crystal  symmetry  system  theory  remark  energy of substitution [eV]
CdCu$_2$GeSe$_2$Te$_2$  C2, no. 5  Fe dopant on a Ge site, site fraction 1/4  HSE06  doubtful: it includes the strain energy of another functional's geometry  0.55
MgLa3Al2  P-3m1  Zr substituting for La (next to 4 Al and 4 Mg), 1 in 18  PET-MAD-S 1.6 (machine-learned potential)  -  0.19
D019 AlTi$_3$  -  Cu dopant on an Al site, site fraction 1/12  LDA  doubtful: it includes the strain energy of another functional's geometry  1.49
CoRu$_5$W$_2$  Amm2, no. 38  Mo dopant on a W site (site 1 of 2), site fraction 1/8  LDA  doubtful: it includes the strain energy of another functional's geometry  0.03
GaBP$_2$  Pmc2$_1$, no. 26  Ge dopant on a Ga site, site fraction 1/8  r2SCAN  -  1.67
ZrPbK$_2$Se$_4$  P2/m, no. 10  P dopant on a Se site (6-fold site), site fraction 1/16  SevenNet-l3i5 (machine-learned potential)  -  1.48
Y$_5$Se$_5$S$_2$  C2/m, no. 12  P dopant on a S site, site fraction 1/6  PBEsol  -  1.66
Ti6Ni7Al16  Fm-3m  Si substituting for Al (12-fold site), 1 in 16  r2SCAN  -  -0.36